First-principles data

Task: estimate the r2SCAN+rVV10 result for Er-doped wurtzite GaN with Er on 25% of cation sites (0 GPa, Ga36Er12N48 quasirandom supercell, single configuration, one polar domain) (remark: not checked against measurements).
Answer: elastic modulus C11 268 GPa, elastic modulus C12 134 GPa, elastic modulus C13 118 GPa, elastic modulus C33 254 GPa and elastic modulus C44 72 GPa

Q: What does DFT (LDA) give for In-doped wurtzite Al0.67Sc0.33N with In on 8.33% of cation sites (0 GPa, Al28Sc16In4N48 quasirandom supercell, single configuration, one polar domain) (remark: not checked against measurements)?
A: The elastic modulus C11 is 293 GPa, the elastic modulus C12 is 153 GPa, the elastic modulus C13 is 137 GPa, the elastic modulus C33 is 195 GPa and the elastic modulus C44 is 92 GPa.